AlAgSiTe$_{2}$Se$_{2}$ (C2, #5), ordering with C2 symmetry, 33% of pairs unlike by GGA-PBEsol -> energy measured from that of the C2 ordering with an unlike-pair fraction of 100% 26.77 meV atom⁻¹